{"compound": "Al2GaBAs4", "space_group": "P-42m, no. 111", "method": "DFT (PBE)", "hole eff. mass (directional harmonic avg.) [mₑ]": 0.165, "ΔE_mix vs. P-43m Al3GaAs4 and P-43m GaB3As4 [meV/atom]": 65.01, "Voigt–Reuss–Hill shear modulus [GPa]": 48.59, "isotropic Young's modulus in the Voigt–Reuss–Hill (VRH) scheme [GPa]": 119.8, "maximum zone-centre vibrational frequency of the computational cell [cm^-1]": 511.9, "ν_VRH": 0.232}
{"compound": "WMoN2", "space_group": "P63/mmc", "system": "(11-20) surface, 5.7 Å film", "method": "DFT (PBE)", "density of states within about 0.2 eV of the Fermi energy [states/eV per atom]": 0.585}
{"compound": "AlInP2", "space_group": "P-4m2, no. 115", "method": "DFT (PBE)", "Voigt–Reuss–Hill shear modulus [GPa]": 38.38, "isotropic Young's modulus in the Voigt–Reuss–Hill (VRH) scheme [GPa]": 97.67, "ΔE_mix vs. F-43m InP and F-43m AlP [meV/atom]": 14.53, "ν_VRH": 0.272, "aggregate compressional wave velocity V_P [km/s]": 5.826, "shear sound speed (polycrystalline) [km/s]": 3.259}
{"compound": "Pt4SSe3Te4", "space_group": "P3m1, no. 156", "method": "DFT-LDA", "density of states within about 0.4 eV of the Fermi energy [states/eV per atom]": 0.345}
{"compound": "LaY", "space_group": "P3m1, no. 156", "method": "DFT (PBE)", "lattice constant a [Å]": 3.678, "cell length c [Å]": 11.86, "calculated density [g/cm^3]": 5.445, "mean nearest-neighbour (NN) spacing [Å]": 3.599, "shortest interatomic contact [Å]": 3.543}
{"compound": "2H-tungsten(IV) telluride", "system": "freestanding sheet, 3L", "method": "SCAN", "electron affinity χ [eV]": 3.7}
{"compound": "Nb3B2", "space_group": "P4/mbm, no. 127", "system": "P-on-B substitution (P_{B}), 1 of 12 replaced", "method": "r2SCAN meta-GGA", "substitutional energy [eV]": -0.6}
{"compound": "AlSb", "space_group": "Cmcm", "system": "(100) surface, 10.9 Å film", "method": "DFT-LDA", "remark": "doubtful", "density of states within about 0.2 eV of the Fermi energy [states/eV per atom]": 0.460}